* monoclinic CdIn2Te2Se2 in C2: DFT-LDA lowest zone-centre optic mode frequency (negative when imaginary) 49.19 cm-1
* rhombohedral tin ditelluride (SnTe2) in R-3m, using the ZrTe2 cell parameters: rVV10 lowest zone-centre optic mode frequency (negative when imaginary) 20.02 cm-1
* rhombohedral In4Al3As2Sb5 in R3m, +2% strain applied along the [0001] axis: MACE-MPA-0 (machine-learned potential) lowest zone-centre optic mode frequency (negative when imaginary) 21.70 cm-1
* Ga6Se5S in P3m1: HSE06+D3(BJ) lowest zone-centre optic mode frequency (negative when imaginary) 19.37 cm-1
* monoclinic Cd3Zn3S2Te4 in Cm, biaxially strained by +1.5% in the (001) plane: DFT (PBEsol) lowest zone-centre optic mode frequency (negative when imaginary) 23.65 cm-1
* 3R-niobium(IV) selenide, -1.5% strain applied along the [11-20] axis: rVV10 lowest zone-centre optic mode frequency (negative when imaginary) 123.3 cm-1
* orthorhombic Mo2InGaO8 in Imm2: SevenNet-l3i5 (machine-learned potential) lowest zone-centre optic mode frequency (negative when imaginary) 91.09 cm-1
* tetragonal Ti2VIr2CuGa2 in P-4m2: MACE-MPA-0 (machine-learned potential) lowest zone-centre optic mode frequency (negative when imaginary) 71.09 cm-1